According to DFT (r2SCAN), CuYTe2 (P3m1) has a clamped-ion dielectric permittivity ε(∞) of 10.59, a wavenumber of the lowest optical phonon at the Γ point of 69 cm^-1 and a max. Gamma-point phonon frequency (incl. LO/TO splitting) of 201 cm^-1.
According to r²SCAN+rVV10, K2BeSe2 (Ibam) has a heat of formation of -1.24 eV/atom.